self-trapped holes (a peroxide at charge +2) in amorphous In-Zn oxide (In:Zn = 1:1), mean over sites at the top of the valence band, Fermi level at the conduction band minimum, against the perfect film; HSE06 (remark: a learned potential made the glass; not checked against measurements, and a related check on crystals missed); formation energy in charge state +2 2.31 eV
the gas-phase ion-pair formation e⁻ + GaH2(OiPr) → GaH(OiPr)⁺ + H⁻ + e⁻; r²SCAN-D4//ωB97X-D3(BJ) (remark: not checked against measurements); 0 K thermochemical threshold energy 9.44 eV
first intermediate (INT1) of H3PO4-promoted hydrolytic Si–N scission in the SiN_x model cluster Si(NH2)2F-NH2 in water, 3 further explicit waters, etchant at 1 mol/L, associative path; at this point: adduct; ωB97M-V/SMD//B3LYP-D4; WBI of the Si–N bond to the leaving group 0.45; partial charge on the central Si from IAO population analysis 1.82 e; net atomic charge of the leaving N from IAO population analysis -0.78 e; Si-O Wiberg bond order (new bond) 0.53
free-standing α-Ga2O3(01-12) thin film (corundum, R-3c, 10 cation layers), indexed on a 5.0 × 5.0 × 13.4 Å cell, bare; r²SCAN+rVV10 (remark: not checked against measurements); surface energy per unit area (mean of both faces) 1.78 J m-2; energy relative to the bulk β (C2/m) phase 294.5 meV per cation; energy of the crystal that it was cut from relative to the bulk β (C2/m) phase -1.3 meV per cation; vacuum-level difference ΔE_vac between the two sides (absolute value) 0.00 eV
rutile TiO2 with 1 Ti replaced by Al and 1 O by F in a supercell of 8 formula units, lowest arrangement found, (110) film clamped to the lattice of RuO2, space group Cm, the ideal rutile cell's axes a ≤ b; r²SCAN+rVV10 (remark: not checked against measurements; undoped rutile TiO2 comes out much too soft; includes local shifts around the defects); mean Ti polar displacement along the a axis 0.012 Å; mean Ti polar displacement along the b axis 0.012 Å; average polar shift of Ti in the c direction 0.139 Å
wurtzite-structure GaN with 50% of its cation sites occupied by Lu, stress-free, one quasi-random Ga24Lu24N48 cell; LDA (remark: not checked against measurements); electromechanical coupling coefficient k_t² 22.2 %
vacuum-separated HfO2 (001) slab containing 6 cation planes and constructed from the non-centrosymmetric orthorhombic structure (space group Pca2_1), polar axis c, with 1 × (Cl⁻ added on the positive face and H⁺ added on the negative face) per 26 Å² cell; r²SCAN+rVV10 (remark: not checked against measurements; sensitive to the arrangement of H; the k-mesh can miss a band edge); bulk-referenced electron affinity (positive polarization face) 2.27 eV; χ (bulk CBM, P⁻ surface) 1.88 eV
gas-phase dissociative ionization e⁻ + MoO2(OMe)2 → MoO(OMe)2 + O⁺ + 2 e⁻; r²SCAN-D4//ωB97X-D3(BJ) (remark: not checked against measurements; a ground state's spin is unsure); 0 K thermochemical threshold energy 20.74 eV
AcOOH-mediated oxidation of the silicon model compound Si(OH)3–SiH3 at its Si–Si bond in water, 3 further explicit waters, etchant at 1 mol/L, multistep oxidation; ωB97M-V/SMD//B3LYP-D4 (remark: this method missed its lab check; the change with temperature is unreliable); overall free-energy barrier ΔG‡ (80 °C, largest climb from the reactants or any earlier minimum) 95.5 kJ/mol; log10(k_Eyring/s⁻¹) per bond at 80 °C with 1 mol/L etchant -1.3
Co (Fm-3m), free-standing 1 nm thick (111) film, 5 atomic layers; RPBE on rescaled PBEsol geometries (remark: this method missed its lab check on elements' work functions); work function 4.81 eV
gaseous PhCF3, name: trifluoromethylbenzene; PBE0-D3(BJ)//ωB97X-D3(BJ); vertical ionization potential 9.73 eV; adiabatic ionization energy 9.48 eV
a-In-Zn-O (cation ratio In:Zn = 1:3), Zn atom (bonded to 4 O at 1.97 to 2.07 Å), defect-free, quenched sample 4; r²SCAN with semicore states (remark: such values missed their lab check; a learned potential made the glass); C_Q (e²qQ/h) of ⁶⁷Zn 13.3 MHz
an isolated pair of neutral Li and Re atoms, lowest electronic state found, relative to the separate atoms; scalar-relativistic ωB97M-V (remark: not checked against measurements; lacks spin-orbit coupling, which matters here); interaction energy at a separation of 1.3 Å 8.312 eV; interaction energy at a separation of 1.4 Å 6.045 eV; interaction energy at a separation of 1.5 Å 4.628 eV; interaction energy at a separation of 1.6 Å 3.185 eV; interaction energy at a separation of 1.8 Å 1.313 eV; interaction energy at a separation of 2 Å 0.309 eV
Si0.5Ge0.5(100)-(2×1) with the single dangling bond of every dimer atom passivated by H, band of the bend of GeH bonded to two Ge and Si (2 modes per cell) at the reacting site after the step Si-H* + Hf(NMe2)4 → Si-Hf(NMe2)3* + HNMe2, 1.2 nm² cell; PBEsol (remark: not checked against measurements; one random arrangement of the alloy; the product may have lower forms); infrared intensity per cell for polarization perpendicular to the surface 0.2 km/mol
Ti2P (P-62m), r2SCAN structure; r²SCAN + Boltzmann transport with a constant relaxation time (remark: this method missed its lab check on Hall coefficients for a constant mean free path); ordinary low-field Hall coefficient RH for B ∥ a at 295 K (negative for electrons) -1.57 ×10⁻¹⁰ m³/C; low-field ordinary Hall coeff. (295 K, B ∥ c, n-type negative) -2.31 ×10⁻¹⁰ m³/C; orientationally averaged weak-field ordinary Hall coefficient at 295 K -1.82 ×10⁻¹⁰ m³/C
dipolar dissociation (DD) channel e⁻ + PdH2 → H⁻ + [PdH]⁺ + e⁻ (gas phase); CCSD(T)//ωB97X-D3(BJ) (remark: not checked against measurements; a species has a lower, rearranged form); 0 K thermochemical threshold energy 8.87 eV
gas-phase reaction GaCl2(Me-amd) → GaCl2 + Me-amd, Me-amd: N,N'-dimethylacetamidinato; CCSD(T)//PBE0-D3(BJ) (remark: not checked against measurements; the program warned about an electronic state); bond dissociation enthalpy (BDE) at 298 K 430.5 kJ/mol
XeF2 adsorbed on Ru(0001), with a full layer of H in fcc hollows, coverage 0.99 per nm², intact; r²SCAN+rVV10 (remark: at best metastable, as a reacted form is lower in r2SCAN+rVV10); total Bader charge summed over the adsorbate atoms, net of nuclear charge -0.03 e; Φ(with adsorbate) − Φ(without adsorbate) -0.03 eV
reaction Ni(CH3CH(CH3)NC(CH2)NCH(CH3)CH3)(iPr-amd)* → Ni(iPr-amd)* + CH3CH(CH3)NC(CH2)NCH(CH3)CH3* on Ni/Si-terminated NiSi(111), iPr-amd: N,N'-diisopropylacetamidinate; rev-vdW-DF2 (remark: this method puts whole depositions too far uphill); ΔEr (each adsorbed species calculated separately) -1.38 eV
Cr on Mo's site beside a vacancy of S in free-standing monolayer 2H-MoS2; r²SCAN+rVV10; stable charge state at midgap Fermi level 0.00 e
Si(100)-(2×1) surface with one OH and one H per dimer and all OH groups aligned on one side of the row, reaction MoO2Cl2 → MoOCl2(H)* + O* (in which the surface's Si-Si bond parts, with what it took from the surface in brackets), 1.18 nm² cell; r²SCAN+rVV10 (remark: not checked against measurements; other bonds change too); energy of the adsorbed products relative to the separated reactants -2.15 eV
the gas-phase dissociative electron attachment e⁻ + CuCl → Cu⁻ + Cl; r²SCAN-D4//ωB97X-D3(BJ) (remark: not checked against measurements); 0 K thermochemical threshold energy 2.52 eV
gas-phase reaction Mn(MeCp)(CO)3 + H2O → Mn(OH)(CO)3 + MeCpH; CCSD(T)//PBE0-D3(BJ) (remark: not checked against measurements; the saddle lies below the separated products; the barrier from the reactants' complex may be much higher); one-step enthalpic barrier at 298 K, measured from the isolated reactants 216.9 kJ/mol
gas-phase dissociative electron attachment e⁻ + MoO2Cl2(SMe2) → MoOCl2(SMe2) + O⁻; r²SCAN-D4//ωB97X-D3(BJ) (remark: not checked against measurements; a ground state's spin is unsure); 0 K thermochemical threshold energy 4.43 eV